DFT results

Q: What does PET-OMat-S (machine-learned potential) give for La6CoSn2 (P-62m)?
A: The atomic volume is 30.8 Å³/atom.

Task: estimate the rev-vdW-DF2+SOC result for C38-type MnAlGe (uniaxially strained by -1% along [100]).
Answer: magnetic moment 0.58 Bohr magnetons per atom
Experiment gives unstrained MnAlGe (Cu2Sb type, P4/nmm) a saturation moment per atom of 0.567 μB (spontaneous moment).

Q: What does PET-OMAD-S (machine-learned potential) give for ordered Sn₁.₅Ge₃.₅C (Cm) (remark: doubtful: it relaxed to a cell whose proportions differ from the given one's by over 8%)?
A: The atomic volume is 20.4 Å³/atom.

Task: estimate the HSE06 result for ordered BaLaCuSe₁.₅S₁.₅ (Pm) ((001) plane strained biaxially by +4.5%).
Answer: calculated E_gap 2.01 eV

Task: estimate the PBEsol result for SrCu₅Te₆ (C2/m).
Answer: DOS within ~0.4 eV of EF 0.427 states/eV per atom

Q: What does LDA give for ZrTe₂ (P6₃mc) (uniaxially strained by +3.6% along [112̄0])?
A: The DOS within ~0.2 eV of EF is 0.331 states/eV per atom.

Task: estimate the MACE-MPA-0 (machine-learned potential) result for Zr₃Bi₂Sb (Cmcm) (remark: without LO-TO splitting).
Answer: maximum zone-center phonon frequency (no LO-TO splitting) 160 cm-1

Task: estimate the PBEsol+DMFT result for Nb₄GaC₂P (P6̄m2).
Answer: largest persistent d-electron local moment in the paramagnet 0.055 μ_B, highest instantaneous on-site magnetic moment of the d electrons 1.693 μ_B and quasi-particle mass in units of the bare band mass 1.068

Task: estimate the PBEsol result for Zr₂OsCo (R3̄m) (remark: not the ground state).
Answer: atomic volume 16.5 Å³/atom

Task: estimate the PBEsol result for Fe₃AlInSi₃ (P1̄) ((001) plane strained biaxially by +2%) (remark: doubtful: the gap is so narrow that the bands may be crossed or inverted).
Answer: calculated lowest direct band-gap energy E_dir 0.113 eV

Q: What does HSE06+D3(BJ) give for WNbSSe₃ (C2/m)?
A: The calculated E_gap is 0.00 eV.

Task: estimate the PBEsol result for ZrGe₂O₆ (P3̄1m) (remark: doubtful).
Answer: hole effective mass mh* harmonically averaged over directions 1.883 mₑ

Q: What does WC give for Zr₂NbSi₂ (P4/mbm)?
A: The DOS within ~0.2 eV of EF is 0.421 states/eV per atom.

Q: What does r2SCAN give for ordered Ga₁.₂₅Al₀.₇₅NSb (R3m)?
A: The DOS within ~0.4 eV of EF is 0.242 states/eV per atom.

Q: What does BEEF-vdW give for LaAg₂Zn (C2/c)?
A: The DOS within ~0.2 eV of EF is 0.520 states/eV per atom.

Task: estimate the PBEsol result for cubic perovskite BaSiO₃ (remark: doubtful: two programs disagree under PBEsol).
Answer: calculated E_gap 1.64 eV

Task: estimate the HSE06 result for GaAl₂As₃ (P3m1) ((0001) biaxial strain, ε∥ = +3.6%, ε⊥ = 0).
Answer: average nearest-neighbor distance 2.485 Å, smallest first-neighbour distance of aluminum 2.481 Å and maximum first-shell Al–neighbour separation r_max 2.527 Å

Task: estimate the PBEsol result for La2FeNiO6 (R-3).
Answer: magnetic moment 0.40 Bohr magnetons per atom

Task: estimate the PBEsol result for ZnCdHg₄S₂Se₄ (Cm) ((100) plane strained biaxially by +4.5%).
Answer: atomic volume 27.5 Å³/atom

Task: estimate the rev-vdW-DF2 result for MnRuBr6 (C2/m) (-1.6% biaxial strain in the (010) plane).
Answer: magnetic moment 0.68 Bohr magnetons per atom

Task: estimate the mBEEF result for NpP (Pm3̄m).
Answer: magnetic moment 1.99 Bohr magnetons per atom

Q: What does HSE06 give for ordered Hg₀.₄Mg₀.₆S₀.₈Se₀.₂ (R3m) (lattice fixed to that of Pb₂Mg₃S₄Se)?
A: The calculated lowest direct band-gap energy E_dir is 1.067 eV.

Task: estimate the PBEsol result for TaTi2 (Fd-3m).
Answer: frequency of the lowest Γ-point optical mode (negative values denote imaginary frequencies) -54.20 cm-1

Q: What does PBEsol give for TiZnAl (P6₃/mmc) (uniaxially strained by -2% along [11̄00]) (remark: doubtful)?
A: The DOS within ~0.2 eV of EF is 0.507 states/eV per atom.